Computed values

The etch step (*F)(*SbH)GaF2 → the surface without it + GaF3(g) (GaF3 leaving; once the site has reacted with 3 HF) on bare GaSb(110) (1.58 nm² cell) was studied in ωB97M-V//r²SCAN+rVV10 (remark: not checked against measurements; no saddle was found), where its E_a equals 1.63 eV.